tetragonal CaPdBN in P4/nmm, no. 129 was studied in HSE06, where its calculated band gap equals 0.00 eV.

Within PBEsol+DMFT, trigonal MgCu2Zn3O6 in P31m, no. 157 is found to have a maximum PM-phase persistent d-shell moment of 0.949 μB and a largest unscreened (instantaneous) d-shell local moment of 0.978 μB.

Within PET-OMat-S (machine-learned potential), a (11-20)-oriented hexagonal HfCu2 surface in P6/mmm, no. 191 (thickness t = 12.7 Å) is found to have a specific surface energy of 1.74 J/m².

Within HISS, a (100)-oriented tetragonal SrCuMnGe2 surface in I-4m2, no. 119 (thickness t = 4.2 Å) is found to have a WF of 3.18 eV.

Within r2SCAN, orthorhombic FeCoB2 in Amm2, no. 38 (remark: doubtful) is found to have a calculated band gap of 0.00 eV.

A (010)-oriented slab of Ga2PSb (thickness ≈ 7 Å, indexed as {11-20} in the underlying hexagonal cell) was studied in PBEsol, where its lattice parameter a equals 6.338 Å, its cell length b equals 7.108 Å, its average nearest-neighbor distance equals 2.527 Å and its thickness excluding van der Waals radii equals 5.601 Å.

Within r2SCAN, As substituting for Si (site 2 of 10) in GeSi10C in P3m1 (1 in 40) is found to have a calculated HOMO-LUMO energy gap ΔEHL of 0.000 eV.

A neutral Li_i center in hexagonal Sr2Zn2Sb2O in P6_3/mmc, no. 194 (42-site supercell, all Δμ = 0 relative to the elemental phases) was studied in PBEsol, where its formation energy E_f equals -0.06 eV.

Within r²SCAN+D3(BJ)-ATM, InAlTe3 in Cc is found to have a formation energy from the elements of -0.48 eV atom⁻¹.

Within PET-OMat-S (machine-learned potential), Sc4RhCu2Ga in R-3m (remark: without LO-TO splitting) is found to have an ω_max(Γ) of 239 cm⁻¹.

Within MACE-MPA-0 (machine-learned potential), a neutral V_Hf center in rhombohedral HfTiN2 in R-3m, no. 166 (28-site supercell, all Δμ = 0 relative to the elemental phases) is found to have a formation energy E_f of 2.44 eV.

Within PET-OMAD-S (machine-learned potential), a (100)-oriented orthorhombic V5Sn surface in Cmmm, no. 65 (thickness t = 4.3 Å) is found to have a specific surface energy of 2.01 J/m².

Within SevenNet-0 (machine-learned potential), Te substituting for Se (next to 1 Se) in LaSe2 in P21/c (1 in 16) is found to have a substitution energy E_sub of 0.48 eV.

Within PBEsol, a neutral Fe_Nb center in cubic TiNbFe4 in F-43m, no. 216 (24 atoms/cell) is found to have an average DOS within approximately ±0.4 eV of the Fermi level of 1.291 states/eV per atom, a spin polarisation near the Fermi level of -11.49 %, a total spin moment per cell of 19.61 μB and a largest single-site spin moment (m_max) of 2.462 μB.

Within rev-vdW-DF2, Bi substituting for Nb in Ba2LaNbO6 in C2/m (1 in 4) (remark: doubtful: it includes the strain energy of another functional's geometry) is found to have a substitution energy E_sub of 6.25 eV.

Within r²SCAN+SOC, a neutral Al_Hf center in trigonal Hf3Au2CuAl3 in P31m, no. 157 (27 atoms/cell) is found to have an average DOS within approximately ±0.4 eV of the Fermi level of 0.385 states/eV per atom.

A two-dimensional crystal of orthorhombic TaMoS4 in Pmma, no. 51 (3 ML) was studied in r2SCAN, where its average DOS within approximately ±0.2 eV of the Fermi level equals 0.412 states/eV per atom.

Within r2SCAN, orthorhombic BaSr4Ca in Amm2, no. 38 is found to have a mean atomic volume of 55.9 Å3/atom.

The (10-10) surface of Sr2Mg6Sn3 in P-62m (14.9 Å film) was studied in vdW-DF2, where its average DOS within approximately ±0.2 eV of the Fermi level equals 0.338 states/eV per atom.

A neutral Al interstitial in LaCu4Al8 in Immm (26-atom cell, from the pure elements) was studied in r2SCAN (remark: doubtful: a label or description may not fit the structure that was computed), where its formation energy E_f equals 2.76 eV.

a (100)-oriented monoclinic Ca2AlF8 surface in C2/m, no. 12 (thickness t = 4.4 Å) was studied in HSE06 (remark: doubtful: the average over energy may be far from the value at the Fermi level itself, and can even change the other way), where its average DOS within approximately ±0.2 eV of the Fermi level equals 0.408 states/eV per atom.

Within PBEsol, a neutral V_Sc center in rhombohedral Sc2GeTe in R-3m, no. 166 (28 atoms/cell) is found to have an average DOS within approximately ±0.4 eV of the Fermi level of 0.387 states/eV per atom.

Within AM05, a Te_I center in rhombohedral Sr4AuN2I in R-3m, no. 166 (1 of 4 replaced) (remark: doubtful: the moment doesn't fit the electron count, so bands are partly filled on this k-mesh) is found to have a calculated widest band gap in the vicinity of the Fermi level of 0.602 eV and a calculated HOMO-LUMO energy gap ΔEHL of 0.000 eV.

a (101)-oriented tetragonal Rb2TeCl2Br4 surface in I4/m, no. 87 (thickness t = 18.3 Å) was studied in HSE06 (remark: doubtful: the cells may differ in a second way, such as a distortion that only some of them made, so their differences needn't come from the stated change), where its specific surface energy equals 0.03 J/m².